Formula & System & Functional & Result \\
\hline
single gas-phase pair of neutral Be and Ne atoms & lowest-lying state found, unrestricted orbitals & scalar-relativistic r2SCAN & twice the total spin projection (2S_z) at 2 Å 0.00; twice the total spin projection (2S_z) at 2.2 Å 0.00; twice the total spin projection (2S_z) at 2.4 Å 0.00; twice the total spin projection (2S_z) at 2.6 Å 0.00; twice the total spin projection (2S_z) at 2.8 Å 0.00; twice the total spin projection (2S_z) at 3 Å 0.00 \\
single gas-phase pair of neutral V and Sb atoms & lowest-lying state found, unrestricted orbitals & scalar-relativistic r2SCAN & twice the total spin projection (2S_z) at 1.4 Å 4; twice the total spin projection (2S_z) at 1.5 Å 4; twice the total spin projection (2S_z) at 1.6 Å 4; twice the total spin projection (2S_z) at 1.8 Å 2 \\